Calculated properties

Hf3Zr5N8 in R-3m, no. 166, C(N) (next to 3 Hf and 3 Zr), 1 in 16; DFT-HSE06; density of states within about 0.4 eV of the Fermi energy 0.263 states/eV per atom
K5LiSb2 in R-3m, no. 166; WC; ΔH_f -0.51 eV atom⁻¹
Rh5CoAl4, (110) surface slab, about 8 Å thick, with Cu for the outermost Al; DFT-HSE06; density of states within about 0.2 eV of the Fermi energy 0.382 states/eV per atom; spin polarisation in the vicinity of the Fermi level -10.78 %; highest spin magnetic moment among all atomic sites 2.495 μB
HfTaGe in Pnma, no. 62; MACE-MPA-0 (machine-learned potential); Debye temperature (elastic) 333.2 K
magnesium nitride in P6_3/mmc, no. 194, C(N) (5-fold site), 1 in 28; rev-vdW-DF2; total spin moment m_s of the cell 1.004 μB; highest spin magnetic moment among all atomic sites 0.314 μB
Nb5Se4 in I4/m, no. 87, N(Se), 1 in 12; DFT-PBEsol; energy of substitution 0.86 eV
barium titanate(100) surface in C2/m, no. 12, 12.9 Å film; r2SCAN+D3(BJ)-ATM; calculated direct band gap 3.816 eV; vs expt.: bulk BaTiO3 (P4mm): smallest direct gap 3.05 eV (298 K, optical absorption)
Ti4InBiN2(11-20) surface in P-6m2, no. 187, 8.0 Å film; N12; electron work function 3.35 eV
RbCsAu4As2 in F222, no. 22; DFT-r2SCAN; absorption edge at α = 10 μm⁻¹ 1.514 eV; refractive index at 193 nm 1.418; extinction coefficient at 193 nm 1.104
Sc3ZnAl3Si2(10-10) surface in P-62m, no. 189, 5.8 Å film; DFT-r2SCAN; density of states within about 0.2 eV of the Fermi energy 0.369 states/eV per atom
Mn2FeAs in F-43m, (110) surface, 4.0 Å film; HISS (remark: doubtful); electron work function 3.73 eV
BaAg2InSn in Imm2; DFT-PBEsol; ΔH_f -0.37 eV atom⁻¹